Simulation summary

formula & space group & case & functional & remark & result \\
\hline
SiCl3I* ⟶ SiCl3* + I* dissociation on the mixed Ru/Si-terminated (110) facet of RuSi (CsCl type) & - & - & harmonic transition-state theory on rev-vdW-DF2 & this method missed its lab check on barriers & log10 of the forward rate constant in s⁻¹ at 200 °C 9.6; log10 of the forward rate constant in s⁻¹ at 300 °C 10.1; log10 of the forward rate constant in s⁻¹ at 400 °C 10.5; log10 kb (s⁻¹ per site, unit coverages) at 300 °C -5.1; log₁₀ of the surface reaction probability per collision from the gas phase at 300 °C -0.7 \\
gas-phase oxidative addition Ru(dmbd)(CO)2 + CH3OH → RuH(CH3O)(dmbd)(CO)2 & - & dmbd: 2,3-dimethylbutadiene & ωB97X-D3(BJ) & - & activation entropy ΔS‡ at 298 K and 1 bar for the singlet pathway from isolated reactants -179.7 J/(mol K); ZPE contribution to ΔH‡ relative to the separated reactants on the singlet surface -6.7 kJ mol⁻¹ \\
gaseous RhFCl2⁺ & - & quartet, cation of: dichlorofluororhodium & ωB97X-D3(BJ) & a ground state's spin is unsure & harmonic vibrational frequency of mode 1 of 6 (ascending order) 127 cm^-1; harmonic vibrational frequency of mode 2 of 6 (ascending order) 128 cm^-1; harmonic vibrational frequency of mode 3 of 6 (ascending order) 162 cm^-1; harmonic vibrational frequency of mode 4 of 6 (ascending order) 464 cm^-1; harmonic vibrational frequency of mode 5 of 6 (ascending order) 477 cm^-1; harmonic vibrational frequency of mode 6 of 6 (ascending order) 727 cm^-1 \\
gaseous ZrCpF⁻ & - & quartet, anion of: (cyclopentadienyl)fluorozirconium & B2GP-PLYP-D3(BJ)//ωB97X-D3(BJ) & a ground state's spin is unsure & doublet–quartet electronic energy gap (ED − EQ) 0.00 eV \\
gaseous WO2HF & - & - & PBE0-D3(BJ) & - & r(W-O) between the central atom and the ligand 1.687 Å; r(W-H) between the central atom and the ligand 1.710 Å; r(W-F) between the central atom and the ligand 1.848 Å; IAO charge on the central W 1.81 e; net Bader charge on the W center 2.73 e \\
reaction Ir(Me-amd)* → Ir(CH3NC(CH2)NCH3)* + H* on Si-terminated IrSi(011) (axes b < a < c) & - & Me-amd: N,N'-dimethylacetamidinate & optB88-vdW//rev-vdW-DF2 & the same calculation in rev-vdW-DF2 missed its lab check & ETS − EIS, with the adsorbed reactant as initial state 1.26 eV \\
sublimation 1/4 Cu4(C3F5O2)4(s) → CuC3F5O2(g) (C3F5O2 has SMILES O=C([O-])C(F)(F)C(F)(F)F) & - & crystalline molecular solid, P-1, 2 formula units per primitive unit cell, crystallographic disorder removed in the model & rev-vdW-DF2 & this method missed its lab check on differences between like compounds; probably too high, as the crystal has no thermal expansion or disorder; the crystal's bond lengths may be wrong, to judge by measurements; a very soft mode may overstate the entropy and pressure & ΔS_sub(298 K, 1 bar) 233 J/(mol K) \\
gaseous MeNHNH2 & - & name: methylhydrazine & binary-encounter-Bethe (BEB) theory on Hartree-Fock orbitals with an ωB97M-V threshold & - & peak electron-impact total ionization cross section (TICS) 7.77 Å² \\
clean W(110) & - & reaction N2H4 → NH2* + NH2* (dissociative adsorption), surface cell area 1.13 nm² & rev-vdW-DF2//r²SCAN+rVV10 & r2SCAN+rVV10 missed its lab check on barriers & activation energy from the adsorbed state 0.25 eV; apparent barrier referenced to separated reactants -1.59 eV; reverse activation barrier Ea(rev) 2.43 eV \\
CrB-type vanadium monoboride & - & - & PBEsol + Boltzmann transport & the same calculation in r2SCAN missed its lab check & ρa(295 K), phonon-limited 11.7 μΩ-cm; phonon-limited electrical resistivity along b at 295 K 7.73 μΩ-cm; ρc(295 K), phonon-limited 7.90 μΩ-cm; directionally averaged electron-phonon resistivity at 295 K 8.79 μΩ-cm \\
the reaction PF2* → PF* + F* on Co/Si-terminated CoSi(100) & - & - & harmonic transition-state theory on rev-vdW-DF2 & this method missed its lab check on barriers & log10 of the forward rate constant in s⁻¹ at 200 °C 9.6; log10 of the forward rate constant in s⁻¹ at 300 °C 10.2; log10 of the forward rate constant in s⁻¹ at 400 °C 10.7; log10 kb (s⁻¹ per site, unit coverages) at 300 °C 6.2 \\
dehydrated amorphous SiO2 with strained, exposed Si sites and 1.4 free OH/nm² & - & Cl atom (bonded to Si of the surface) of reacted HfCl4 (split into Cl3Hf (on O) and Cl (on Si)), coverage 0.69 × 10¹⁴ cm⁻² & HSE06 ΔSCF on r²SCAN+rVV10 geometries & not checked against measurements; one small patch, and a learned potential made the glass; the surface is metastable, as it has a lower form; other products may be lower & Cl 2p3/2 binding energy shift relative to Cl bonded to Hf in gas-phase HfCl4 -0.13 eV \\
formation of [Cu(C2H5O7P2)(H2O)4]⁻ from [Cu(C2H6O7P2)(H2O)3] and H2O in aqueous solution with release of H⁺ & - & ligand, in any protonation state: 1-hydroxyethane-1,1-diphosphonate & LC-ωPBE-D3(BJ)/SMD//B3LYP-D4 with no outer waters and a literature proton hydration energy & the same calculation in ωB97M-V/SMD missed its lab check; the method's mean absolute error on like measurements is 4.1 log units & −log Ka at 25 °C 10.5 \\
V_O defect in amorphous In-Ga-Zn oxide, In/Ga/Zn = 2/3/1 & - & independent structural model 5 with 174 atoms & r²SCAN + transition-state theory & a learned potential made the glass; not checked against measurements & defect diffusivity at 100 °C in charge state +2, as log10(D in cm²/s) -19.9; defect diffusivity at 200 °C in charge state +2, as log10(D in cm²/s) -16.1; defect diffusivity at 300 °C in charge state +2, as log10(D in cm²/s) -13.6; defect diffusivity at 400 °C in charge state +2, as log10(D in cm²/s) -11.9 \\
4H-carborundum & - & cobalt in an interstitial position (Co(i)), 4H polytype, charge 0, spin 1/2, about Cs symmetry, nucleus: C with 4 Si at 1.84 to 1.97 Å and 1 Co at 2.03 Å, 2.03 Å from the atom with the most spin & HSE06 & this charge is never the stable one & carbon-13 contact hyperfine coupling 4.68 MHz; ¹³C anisotropic hyperfine parameter b (A∥ = a + 2b) -2.22 MHz; spin density integrated over the atom's Voronoi cell 0.014 electrons; local s-channel spin population (PAW-sphere projection) 0.001 electrons; p-projected spin magnetization within the atom's PAW sphere 0.009 electrons \\
zinc-blende GaAs & F-43m & interstitial W, in its lowest form at each charge & DD-r²SCAN & - & P_min (q = +1, EF at VBM), lowest principal value of the elastic dipole tensor Pij (P > 0 for expansion) 3.7 eV; intermediate principal value of the elastic dipole tensor (positive = expansive) for charge state +1, Fermi level at the VBM 3.7 eV; largest principal elastic dipole component, q = +1, Fermi level referenced to and set at the VBM (positive sign for lattice dilation) 6.1 eV \\
amorphous In-Ga oxide (In:Ga = 3:1) & - & O atom (bonded to 2 In and 1 Ga; 1.70 Å from the defect) at an O vacancy holding two H (charge +2; as one H on metal and a hydroxyl; the missing O was bonded to 1 In and 2 Ga; nearest metals Ga at 1.7 Å, Ga at 2.2 Å, In at 2.4 Å, In at 3.2 Å and Ga at 3.4 Å) & r²SCAN & not checked against measurements; a learned potential made the glass; includes a lasting rearrangement of the glass; without the cell's charged background, about 0.2 eV higher per unit of positive charge; with the core hole its sign may differ & initial-state oxygen 1s core-electron binding energy minus its mean value in the film without defects -0.06 eV; ΔEB(O 1s, initial state) with respect to the same site in the defect-free cell 0.04 eV \\
SiCl⁺ + OH + 2e⁻ channel in electron ionization of gas-phase SiCl(OH) & - & - & ωB97M-V//ωB97X-D3(BJ) & not checked against measurements & thermochemical onset at 0 K 12.49 eV \\
amorphous Ta2O5 surface with an OH density of 4.7 nm⁻² & - & reaction [C4H12NSi]* + Ru(tmm)(CO)3 → [C4H12NSi]Ru(tmm)(CO)2* + CO (Ru(tmm)(CO)3 = tricarbonyl(trimethylenemethane)ruthenium) at a full inhibitor layer of bis(dimethylamino)dimethylsilane (bound by SiMe2(NMe2)2 + H* → SiC4H12N* + C2H7N; 3.1 per nm²), less one molecule per cell,, 1.27 nm² surface unit cell & rev-vdW-DF2//r²SCAN+rVV10 & not checked against measurements; an unconfirmed saddle; one patch of a glass that a learned potential made; the slab has a lower form & transition-state energy referenced to the reactants at infinite separation 1.49 eV; activation barrier from the adsorbed state 1.90 eV \\
HfO2 in the tetragonal P42/nmc structure with Sm replacing 18.8% of the cations, charge-balanced by vacancies on 4.69% of the O sites & - & stress-free, Hf26Sm6O61 SQS supercell, one configuration & r²SCAN+rVV10 & the tetragonal cell is distorted, and is tetragonal only on average; the cell is held, and may deform if free; nearer to cubic than to tetragonal & effective polar vibrational mode frequency 213 cm^-1 \\
an adatom of Y on free-standing monolayer 2H-WS2 & - & - & HSE06 & the same atoms are lower as another defect; not checked against measurements & binding energy of the free neutral atom to the sheet (positive if bound) 1.35 eV \\
near-interfacial V_O in Si0.75Ge0.25(001)/SiO2/HfO2 (Si0.75Ge0.25 pseudomorphic to Si) & - & 2.2 Å into the amorphous SiO2 from interface 1, the upper (001) face of Si0.75Ge0.25 against SiO2, at a site bonded to 2 Si & r²SCAN & one site in one model; not converged with the cell's size; the same calculation in HSE06 missed its lab check & U_eff (q = +1) 0.12 eV \\
GaN (P63mc) with Ge on 1.39% of the N sites (6.1×10²⁰ cm⁻³) & - & periodic array of neutral dopants, at the undoped r2SCAN lattice, no spin-orbit coupling & LAK on r²SCAN geometries & not checked against measurements & calculated mean in-gap impurity-band position ⟨EIB⟩ − E_VBM (majority spin) 0.75 eV; calculated bottom of the majority-spin impurity band in the band gap, measured from the valence band maximum 0.65 eV; calculated energy above Ev of the top of the majority-spin impurity band in the band gap 0.81 eV; fractional occupancy f of the majority-spin impurity band within the gap 100 %; Ge contribution to the majority-spin impurity band in the band gap 29 %; proportion of the impurity-induced majority-spin gap states on the germanium atom's nearest neighbours 23 % \\
gaseous AlBr3(NHMe2) & - & name: tribromo(dimethylamine)aluminium & binary-encounter-Bethe (BEB) theory on Hartree-Fock orbitals with an ωB97M-V threshold & not checked against measurements & peak electron-impact total ionization cross section (TICS) 21.7 Å²; electron energy E_max at peak ionization cross section 66 eV \\